First-principles data

amorphous HfO2 with 6.7 OH per nm², after replacing 5.0 OH per nm² by Br, reaction OH(surface) + HBr(g) → Br(surface) + H2O(g), 1.20 nm² cell by r2SCAN+rVV10 (remark: not checked against measurements; a rebuilt layer, which a real surface needn't reach; one patch of a glass that a learned potential made) => avg. reaction energy, zero to current coverage -0.28 eV, interval-averaged reaction energy (coverage from 3.3/nm² to the current coverage) 0.12 eV
initially bare Al(111), after adsorbing 7.3 I per nm², reaction I(g) → I(surface), 0.83 nm² cell by RPBE//r2SCAN+rVV10 (remark: r2SCAN+rVV10 missed its lab check; a rebuilt layer, which a real surface needn't reach) => avg. reaction energy, zero to current coverage -1.95 eV
hydroxylated monoclinic ZrO₂(1̄11) surface bearing 4.5 bridging OH/nm², after 0.8 OH/nm² were substituted by F, reaction OH(surface) + HF(g) → F(surface) + H2O(g), in-plane supercell area: 1.33 nm2 by HSE06//r2SCAN+rVV10 (remark: not checked against measurements) => avg. reaction energy, zero to current coverage -0.67 eV
initially bare Pd(110), after adsorbing 2.3 Cl per nm², reaction 1/2 Cl2(g) → Cl(surface), 0.86 nm² cell by r2SCAN+rVV10 (remark: this method missed its lab check; its electronic state is in doubt; r2SCAN+rVV10's magnetism here may be an artefact) => avg. reaction energy, zero to current coverage -2.19 eV, interval-averaged reaction energy (coverage from 1.2/nm² to the current coverage) -2.18 eV